| compound | method | remark | result |
|---|---|---|---|
| isolated Ru adatom on Ag(111) under 3% biaxial compressive strain | RPBE | not checked against measurements | hopping diffusion barrier in the easiest direction 0.044 eV |
| single Co adatom on the Cu_0.75Ta_0.25 top layer of Cu(111) | GGA-PBEsol | not checked against measurements; the adatom is metastable, as it's lower once it enters or rearranges the surface; it may sink or react before it hops; functionals disagree on its spin; the added element's arrangement is assumed | hopping diffusion barrier in the easiest direction 0.334 eV; barrier for exchange with a surface atom 0.454 eV |
| Zn adatom on Ru(10$\bar{1}$0) | RPBE | the same calculation in r2SCAN+rVV10 missed its lab check on barriers; the program warned about an electronic state; the slab's magnetism may be an artefact | hopping diffusion barrier in the easiest direction 0.232 eV |
| a single Mg adatom on Au(100) | r²SCAN+rVV10 | this method missed its lab check on barriers | hopping diffusion barrier in the easiest direction 0.689 eV; barrier for exchange with a surface atom 0.296 eV |
| Hf/TiC(100) (single adatom, bare surface) | rev-vdW-DF2 | the same calculation in r2SCAN+rVV10 missed its lab check on barriers | hopping diffusion barrier in the easiest direction 0.542 eV |
| single Mo atom adsorbed on a pseudomorphic Cu bilayer on Rh(111) | r²SCAN+rVV10 | not checked against measurements; the adatom is metastable, as it's lower once it enters or rearranges the surface; the program warned about an electronic state; functionals disagree on its spin; the slab's magnetism may be an artefact; the added element's arrangement is assumed | hopping diffusion barrier in the easiest direction 0.015 eV |
| isolated Ge adatom on TiN(111) with O adsorbed at full coverage on the would-be N sites of the next layer | rev-vdW-DF2 | the same calculation in r2SCAN+rVV10 missed its lab check on barriers; an idealized termination | hopping diffusion barrier in the easiest direction 0.245 eV |
| single Ag adatom on graphene with its in-plane lattice constant expanded by 1.5% in both directions | rev-vdW-DF2 | the same calculation in r2SCAN+rVV10 missed its lab check on barriers | hopping diffusion barrier in the easiest direction 0.001 eV |
| a single Ta adatom on Ir(111) under 1.5% of biaxial tension | GGA-PBEsol | not checked against measurements | hopping diffusion barrier in the easiest direction 0.597 eV |
| Ni adatom on Pt(111) | RPBE | the same calculation in r2SCAN+rVV10 missed its lab check on barriers | hopping diffusion barrier in the easiest direction 0.217 eV |
| Hf adatom on Pd(111) | RPBE | the same calculation in r2SCAN+rVV10 missed its lab check on barriers; the slab's magnetism may be an artefact | hopping diffusion barrier in the easiest direction 0.085 eV |
| a single Mn adatom on Mg(0001) | r²SCAN+rVV10 | this method missed its lab check on barriers | hopping diffusion barrier in the easiest direction 0.015 eV |
| atomic Hf on a single HfS$_2$ sheet (1T polytype, isolated adatom) | r²SCAN+rVV10 | this method missed its lab check on barriers; may depend on the cell and k-mesh; assumes that the spin changes freely along the path | hopping diffusion barrier in the easiest direction 0.823 eV |
| one Ag atom on an otherwise adsorbate-free monoclinic HfO$_2$($\bar{1}$11) slab | r²SCAN+rVV10 | this method missed its lab check on barriers | hopping diffusion barrier in the easiest direction 0.344 eV; hopping diffusion barrier in the second easiest direction 0.348 eV |
| single Ag adatom on 4H-SiC(0001), with one H on each top Si atom | rev-vdW-DF2 | the same calculation in r2SCAN+rVV10 missed its lab check on barriers | hopping diffusion barrier in the easiest direction 0.002 eV |
| a single Na adatom on Si(100)-(2×1), with one H on each dimer atom | r²SCAN+rVV10 in VASP | this method missed its lab check on barriers; may depend on the cell and k-mesh | hopping diffusion barrier in the easiest direction 0.071 eV |
| a single Al adatom on Al(111) under 1.5% of biaxial compression | RPBE | not checked against measurements | hopping diffusion barrier in the easiest direction 0.028 eV |
| a single Ni adatom on W(110) under 3% of biaxial tension | r²SCAN+rVV10 | not checked against measurements | hopping diffusion barrier in the easiest direction 0.484 eV |
| isolated Mn adatom on monolayer WS$_2$ under 3% biaxial tensile strain | r²SCAN+rVV10 | this method missed its lab check on barriers; may depend on the cell and k-mesh; functionals disagree on its spin | hopping diffusion barrier in the easiest direction 0.270 eV |
| a single Au adatom on Fe(100) | RPBE | the same calculation in r2SCAN+rVV10 missed its lab check on barriers | hopping diffusion barrier in the easiest direction 0.450 eV; barrier for exchange with a surface atom 0.832 eV |
| Bi adatom on Os(0001) | r²SCAN+rVV10 | this method missed its lab check on barriers | hopping diffusion barrier in the easiest direction 0.165 eV |
| F/InP(110) (single adatom, bare surface) | rev-vdW-DF2 | the same calculation in r2SCAN+rVV10 missed its lab check on barriers | hopping diffusion barrier in the easiest direction 0.206 eV; hopping diffusion barrier in the second easiest direction 0.767 eV |
| a single Cl adatom on monolayer h-BN | HSE06//r²SCAN+rVV10 | the same calculation in r2SCAN+rVV10 missed its lab check on barriers | hopping diffusion barrier in the easiest direction 0.266 eV |
| isolated Ti adatom on monolayer WSe$_2$ under 3% biaxial tensile strain | GGA-PBEsol | the same calculation in r2SCAN+rVV10 missed its lab check on barriers; a closer site of lower spin may have been missed | hopping diffusion barrier in the easiest direction 0.683 eV |